Simulation summary

When Bi3Se4 (#166) (r2SCAN-relaxed structure) is calculated with PBEsol + Boltzmann transport with a constant mean free path (remark: the same calculation in r2SCAN missed its lab check; without dispersion, so weakly bound layers or chains may lie too far apart; so anisotropic that a polycrystal's value can lie far from the mean), the ordinary weak-field Hall coefficient at 295 K (negative if electron-like) (field along a) is -9.57 ×10⁻¹⁰ m³/C, the ordinary weak-field Hall coefficient at 295 K (negative if electron-like) (field along c) is 4.29 ×10⁻¹⁰ m³/C and the ordinary weak-field Hall coefficient at 295 K (negative if electron-like) (averaged over directions) is -4.95 ×10⁻¹⁰ m³/C.